Formula & Space group & System & Theory & Remark & Result \\
\hline
ZnEt2 adsorbed on 4H-SiC(0001), with one OH on each top Si atom & - & coverage 0.56 per nm², intact & ωB97M-V//r2SCAN+rVV10 & not checked against measurements; an idealized termination & E_ad (negative values indicate attraction to the surface) -0.53 eV \\
α-cristobalite SiO2(101) with 4.9 single Si-OH groups per nm² & - & etch step (*CH2)2(*O)SiF + H(g) → (*CH2)(*O)SiF• + *CH3 (H• breaking the Si-C back bond, from the C side; CH2 in place of two of the site's O neighbours), 1.63 nm² cell & RPBE//r2SCAN+rVV10 & r2SCAN+rVV10 missed its lab check on barriers; semilocal DFT tends to lower or remove radicals' barriers & forward activation barrier starting from the adsorbed reactant 1.14 eV; transition-state energy relative to the separated reactants 1.22 eV; overall activation barrier (maximum energy increase from any state to a subsequent one) 1.22 eV \\
germanium & Fd-3m & interstitial Ag atom at an intrinsic stacking fault (ISF) on (111), charge +1 & r2SCAN (VASP) & not checked against measurements & segregation energy at the lowest-energy site in the fault (negative = bound) -0.260 eV \\
diamond cubic Si & Fd-3m & interstitial Ta, net spin 1 μB at charge 0 and 0 μB at charge -1 & r²SCAN & such energies were too low in their lab check & vertical defect-to-conduction-band transition energy, initial charge -1 0.17 eV; vertical emission energy for recombination of a valence band hole with the defect in charge state -1 0.60 eV; Franck-Condon photoionization energy for hole release from charge 0 0.73 eV \\